{"formula": "baddeleyite-type hafnium dioxide", "case": "oxygen-site tellurium, O site type: 3 × Hf at mean 2.08 Å, spin polarization 0 μB at q = +2 and 1 μB at q = +1", "xc": "HISS", "remark": "it has rearranged away from the named sites; one charge is never the lowest (negative U); the host also self-traps holes; such barriers missed their lab check, and real ones can be far lower", "classical hole capture barrier at charge +1 from the configuration coordinate diagram [eV]": 0.85, "nonradiative hole capture barrier in the Marcus approximation, charge state +1 before capture [eV]": 0.44}
{"formula": "silicon", "case": "substitutional cobalt, total magnetization (μB): 2 for q = -1, 3 for q = -2", "xc": "r2SCAN meta-GGA", "remark": "one charge would lose its carrier to a band; from an extrapolated curve; such barriers missed their lab check, and real ones can be far lower", "classical hole capture barrier at charge -2 from the configuration coordinate diagram [eV]": 1.95}